* gaseous Pt(O2CH)2, name: bis(formato)platinum: G0W0@ωB97X-D3(BJ)//ωB97X-D3(BJ) (remark: not checked against measurements) binding energy of occupied level 7 (counted from the highest, with levels of like energy grouped) 12.7 eV, binding energy of occupied level 8 (counted from the highest, with levels of like energy grouped) 13.3 eV, binding energy of occupied level 9 (counted from the highest, with levels of like energy grouped) 14.4 eV, binding energy of occupied level 10 (counted from the highest, with levels of like energy grouped) 16.1 eV, binding energy of occupied level 11 (counted from the highest, with levels of like energy grouped) 16.4 eV, binding energy of occupied level 12 (counted from the highest, with levels of like energy grouped) 16.9 eV
* zircon (O4SiZr), pair made of a substitutional F impurity at the O site and a substitutional F impurity at the O site, charge +1, spin 1/2, about C2 symmetry, nucleus: Si with 4 O at 1.61 to 1.63 Å, 3.6 Å from the atom with the most spin, mean of 2 alike: r²SCAN on HSE06 geometries (remark: this charge is never the stable one; the isotropic part lacks core polarization) isotropic ²⁹Si hyperfine coupling a -0.36 MHz, axial ²⁹Si hyperfine coupling b (A∥ = a + 2b) -0.72 MHz
* gaseous AlF3(SMe2), name: (dimethyl sulfide)trifluoroaluminium: binary-encounter-Bethe (BEB) theory on G0W0 levels//ωB97X-D3(BJ) (remark: not checked against measurements) total electron-impact ionization cross section at 100 eV 14.6 Å², total electron-impact ionization cross section at 200 eV 12.3 Å², total electron-impact ionization cross section at 500 eV 7.56 Å², total electron-impact ionization cross section at 1000 eV 4.67 Å²
* amorphous In-Ga oxide (In:Ga = 1:5), O atom (bonded to 3 Ga at 1.85 to 1.94 Å) (the lower in coupling of 2 such), defect-free, quenched sample 5: r²SCAN with semicore states (remark: such values missed their lab check; a learned potential made the glass) quadrupole coupling C_Q of ¹⁷O 4.87 MHz
* pristine platinum (111) substrate, N atom (in H3N2; bonded to 2 H and N, and to Pt of the surface) of the adsorbed product of the step N2H4 → NHNH2* + H* (N2H4 dissociates at a bond to H), adsorbed at a surface density of 0.94 × 10¹⁴ per cm²: r²SCAN ΔSCF on r²SCAN+rVV10 geometries (remark: the program warned about the relaxation's electronic state; the product may have lower forms) core-level N 1s binding energy (from the Fermi level, calibrated to one measured line) 400.65 eV
* AlN (aluminum nitride), pair made of a N vacancy defect and a substitutional S impurity at the N site, charge +1, spin 1/2, about C1 symmetry, nucleus: Al with 2 N at 1.87 to 1.88 Å and 1 S at 2.27 Å, with the most spin: HSE06 quadrupole coupling eQVzz/h of ²⁷Al 10.1 MHz, field-gradient asymmetry η 0.36, net spin on the atom (in its Voronoi cell) 0.206 electrons, net s spin on the atom (in its PAW sphere) 0.031 electrons, net p spin on the atom (in its PAW sphere) 0.045 electrons, net d spin on the atom (in its PAW sphere) 0.015 electrons
* sapphire (Al2O3), pair made of a substitutional Y impurity at the Al site and a substitutional Ge impurity at the Al site, most stable geometry for each charge state: DD-r²SCAN (remark: not checked against measurements) lowest principal value of the elastic dipole (positive if it expands the crystal) (charge +1, Fermi level at the valence band top) 19.8 eV, middle principal value of the elastic dipole (positive if it expands the crystal) (charge +1, Fermi level at the valence band top) 25.5 eV, highest principal value of the elastic dipole (positive if it expands the crystal) (charge +1, Fermi level at the valence band top) 25.5 eV
* CH3CNC(CH2)CH2(ads) → CH2C(CH2)NCCH2(ads) + H(ads) on CoSi2(110) with mixed Co/Si termination: r²SCAN+rVV10//rev-vdW-DF2 (remark: the same calculation in rev-vdW-DF2 missed its lab check; the surface itself rearranges) activation barrier from the adsorbed reactant 0.51 eV
* α-AlF3(01-12), six-coordinated site, reaction Al* + 3 F* + 2 H2(g) → Al vacancy + AlH2F(g) + 2 HF(g) at a top Al atom (originally bonded to 6 F), 1.92 nm² surface cell: r²SCAN+rVV10 (remark: this method missed its lab check on which materials etch) overall reaction energy per atom removed 9.23 eV
* monoclinic Ga2O3, pair made of an O self-interstitial and a substitutional Zr impurity at the Ga site, charge -1, on the Ga site with 6 O at 1.94 to 2.07 Å, atom: O with 2 Ga at 1.91 to 1.92 Å, 1 Zr at 2.04 Å and 4 O at 2.29 to 2.46 Å, part of the defect: HSE06 ΔSCF on r²SCAN geometries (remark: such values missed their lab check) core-level O 1s binding-energy shift (relative to the mean over O's sites in the perfect crystal) -2.24 eV
* reaction Ni(iPr-dad)2* → Ni(iPr-dad)* + iPr-dad* on Al/Ni-terminated NiAl(110) precovered with 0.6 iPr-dad per nm², 1.64 nm² cell, iPr-dad: 1,4-diisopropyl-1,4-diazabutadiene: r²SCAN+rVV10//rev-vdW-DF2 (remark: the same calculation in rev-vdW-DF2 missed its lab check on clean surfaces' barriers; the path may rise further; any barrier to entering the layer is left out; only an estimate, as no saddle converged) energy of the transition state relative to the gas-phase reactant -0.48 eV
* gaseous CoHCl2I: ωB97X-D3(BJ) (remark: spin-contaminated; a species has a lower, rearranged form) dipole moment 1.36 D
* cristobalite-like GeSe2 (I-42d), interstitial Ni: r²SCAN+rVV10 Bader charge of the Ni atom (defect charge +2) 0.70 e, Bader charge of the Ni atom (defect charge +1) 0.48 e, Bader charge of the Ni atom (defect charge 0) 0.27 e, Bader charge of the Ni atom (defect charge -1) 0.28 e
* NiSi2 (nickel silicide) (Fm-3m, #225), F at a vacancy trap on the Ni sublattice: r²SCAN (remark: not checked against measurements) log10 of the vacancies per host atom needed to trap half of the F (100 °C) -13.8, log10 of the vacancies per host atom needed to trap half of the F (400 °C) -8.3, log10 of the vacancies per host atom needed to trap half of the F (800 °C) -5.7
* GaAs (gallium arsenide), pair made of an As vacancy defect and a substitutional C impurity at the As site, charge +1, spin 1/2, about Cs symmetry, nucleus: Ga with 3 As at 2.41 Å, 4.27 Å from the atom with the most spin, mean of 2 alike: PBEsol on HSE06 geometries (remark: this charge is never the stable one; the isotropic part lacks core polarization) isotropic ⁶⁹Ga hyperfine coupling a 26.0 MHz, axial ⁶⁹Ga hyperfine coupling b (A∥ = a + 2b) 22.0 MHz
* [TiO(C2H4O2)(H2O)4]²⁺ + C2H4O2 ⇌ [TiO(C2H4O2)2(H2O)3]²⁺ + H2O in water, ligand, in any protonation state: acetate: PBE0-D3(BJ)/SMD//B3LYP-D4 with 12 explicit outer waters (remark: not checked against measurements, and ωB97M-V/SMD's mean absolute error on binding constants is 2.5 log units) log10 of the equilibrium constant at 25 °C -2.7
* amorphous GeSe, reaction Ge-Ge + HF → Ge-F + H-Ge of one molecule with one Ge-Ge bond, lowest found in a search over such bonds: rev-vdW-DF2 on r²SCAN+rVV10 geometries (remark: barely checked against measurements; a learned potential made the glass; probably about 0.2 eV too low, to judge by coupled cluster on molecules) transition-state energy (relative to the free gas and the empty glass) 0.41 eV
* Mo (Im-3m, #229), Pd substituting for Mo at a ⟨100⟩ edge dislocation, ⟨100⟩(011) slip system, dislocation line along ⟨011⟩, one defect every 8.9 Å along the dislocation: r²SCAN on PBEsol geometries (remark: this method missed its lab check in other metals) binding energy to the dislocation (positive if they attract) 1.34 eV
* an N dangling bond (backed by three Ga) with added H near the interface of HfO2 on GaN(0001), 1.3 Å into the GaN from interface 2, the N face, (000-1), of GaN against HfO2: HISS (remark: one site in one model; a lower structure may be missing; not checked against measurements) binding energy (positive if bound) relative to a free H atom (charge 0 before and after) 4.72 eV, binding energy (positive if bound) relative to a free H atom (Fermi level at mid-gap of GaN) 4.62 eV, binding energy (positive if bound) relative to a free H atom (Fermi level at the CBM of GaN) 2.59 eV
* chlorinated m-HfO2(-111), Cl areal density 9.2 × 10¹⁴ cm⁻², ligand transfer Cl* + CF3COOH → CF3COO* + HCl, which hands CF3COO to a top Hf atom (originally bonded to 4 O and 3 Cl), 1.31 nm² surface cell: r²SCAN+rVV10 (remark: not checked against measurements; includes the strain of a crowded layer) adsorption energy before reaction (negative if bound) -0.53 eV, reaction energy (from the separated reactants to the separated products, in the surface's lowest form found) -0.49 eV
* amorphous InGaZnO4 surface bearing 6.9 OH groups per nm², reaction O-Ti(NMe2)3* + H2O → O-Ti(NMe2)2(OH)* + HNMe2 (co-reactant's ligand exchange; following O-H* + Ti(NMe2)4 → O-Ti(NMe2)3* + HNMe2; the grafted Ti is bonded to two O of the surface), 1.16 nm² surface cell: rev-vdW-DF2//r²SCAN+rVV10 (remark: r2SCAN+rVV10 missed its lab check on barriers; a higher saddle may lie on the way; one patch of a glass that a learned potential made; the path ends above the lowest product, and the step's own rise may be far lower) overall barrier (largest rise from any state to a later one, desorption included) 0.87 eV
* a-In2O3, O atom (bonded to 3 In; to 4 In without the defect; 3.65 Å from the defect) at an O vacancy (charge 0; the missing O was bonded to 4 In; nearest metals In at 2.0 Å, In at 2.1 Å, In at 2.3 Å, In at 2.8 Å and In at 3.4 Å): LAK on r²SCAN geometries (remark: such values missed their lab check; a learned potential made the glass; the structure isn't a minimum in HSE06; it may ionize in a larger cell) quadrupole coupling C_Q of ¹⁷O 4.90 MHz
* clean GaSb(110), reaction H2Se(g) → SeH* + H* (dissociative adsorption; SeH goes to the Ga atom and H to the Sb atom) at two bonded surface atoms (bare Ga and bare Sb), 1.58 nm² cell: r²SCAN+rVV10 zero-point correction to the activation barrier (from the adsorbed state) -0.08 eV, zero-point correction to the transition-state energy (relative to the separated reactants) -0.03 eV, zero-point correction to the adsorption energy before reaction 0.05 eV, zero-point correction to the reaction energy (from the separated reactants to the product) 0.03 eV
* transition state of the gas-phase ligand exchange Rh(acac)(cod) + AlI3 → Rh(cod)I + Al(acac)I2, singlet path, step 2 of 2; acac: acetylacetonate, cod: 1,5-cyclooctadiene: ωB97X-D3(BJ) magnitude of the imaginary frequency 53 cm-1, Rh-I distance (additional bond between the two reactants) 3.09 Å, Rh-I Mayer bond order (additional bond between the two reactants) 0.25, total Hirshfeld charge on the first reactant's atoms 0.17 e
* a single Zn adatom at a B step (with a triangular microfacet) of Al(111): RPBE (remark: the same calculation in r2SCAN+rVV10 missed its lab check on barriers) hopping barrier on the upper terrace 0.073 eV, hopping barrier along the step's foot 0.223 eV, barrier for descending the step by a hop, from its upper edge 0.035 eV, Ehrlich-Schwoebel barrier by a hop (descent saddle less terrace saddle) 0.065 eV, barrier for descending the step by exchange, from its upper edge 0.041 eV, Ehrlich-Schwoebel barrier by exchange (descent saddle less terrace saddle) 0.072 eV
* α-Ga2O3 (R-3c) with Mo on 3.12% of the Ga sites (1.3×10²¹ cm⁻³), periodic array of neutral dopants, at the undoped r2SCAN lattice, no spin-orbit coupling: HSE06 on r²SCAN geometries (remark: not checked against measurements) dopant scattering potential for electrons (rms matrix element times cell volume, between states 0.70 Å⁻¹ apart and 1.31 eV from the band edge) 44 eV Å³
* MgO (magnesium oxide), substitutional vanadium impurity at the Mg site, charge +1, spin 1, about D4h symmetry, nucleus: O with 1 V at 2.08 Å and 5 Mg at 2.11 to 2.14 Å, 2.08 Å from the atom with the most spin, mean of 2 alike: DD-PBE0 on HSE06 geometries isotropic ¹⁷O hyperfine coupling a 0.79 MHz, axial ¹⁷O hyperfine coupling b (A∥ = a + 2b) 1.63 MHz, quadrupole coupling eQVzz/h of ¹⁷O -1.45 MHz, net spin on the atom (in its Voronoi cell) 0.037 electrons
* bulk crystalline PdCl2 (Pnnm), etch reaction PdCl2(s) + Hhfac(g) → PdCl(hfac)(g) + HCl(g): r²SCAN+rVV10 overall reaction energy per atom removed 2.50 eV
* ordered Hf0.5Zr0.5O2 (Pc, #7), pair made of a substitutional W impurity at the Hf site and a substitutional Al impurity at the Zr site, polar orthorhombic phase, Hf and Zr in alternate (001) planes, charge -2, spin 3/2, about C1 symmetry, nucleus: Zr with 7 O at 2.05 to 2.24 Å, 3.42 Å from the atom with the most spin: HSE06 (remark: not checked against measurements) quadrupole coupling eQVzz/h of ⁹¹Zr 17.0 MHz, field-gradient asymmetry η 0.80
* Ta4N5 (I4/m), interstitial O, most stable site, O next to 3 Ta and 4 N, O taken from O2 gas: r²SCAN (remark: not checked against measurements) solution energy (without zero-point energy) 0.57 eV, solution energy (with zero-point energy) 0.64 eV
* TaN (P-62m), Pt migration by the interstitial mechanism: r²SCAN (remark: not checked against measurements; may not be converged with the cell's size) solution energy at the highest saddle (against bulk Pt) 11.01 eV
* reaction CH* → C* + H* on Al/Cu-terminated η2-CuAl(001) (axes b < c < a): rev-vdW-DF2 C-H distance in the transition state (breaking bond) 1.81 Å, magnitude of the transition state's imaginary frequency (rigid slab) 1004 cm-1, net Bader charge on the adsorbate in the transition state -2.23 e, zero-point correction to the forward barrier -0.16 eV